First-principles data

Nb6Mo2CoNi3Cu4 (Fmm2) by HSE (remark: doubtful: it includes the strain energy of another functional's geometry) => ΔH_mix relative to Nb3MoCo2Cu2 (P4mm) and Nb3MoNi2Cu2 (P4mm) -58.58 meV per atom